First-principles data

Formula, Symmetry, System, Functional, Result
Zr3CrSe6, R-3, -, HSE06, maximum local spin moment 3.897 μB
triclinic C₁₀H₂₂MnN₄O₁₆P₄, "P-1, triclinic", -, HSE06, maximum local spin moment 4.433 μB
rhombohedral Mn₃MoO₆, "R-3, rhombohedral", -, HSE06, maximum local spin moment 4.079 μB; median of the energy distribution of optical transitions 2.315 eV
trigonal BiCr₂Te₆, "P-31m, trigonal", spins alternating (11-20) planes, HSE06, maximum local spin moment 3.226 μB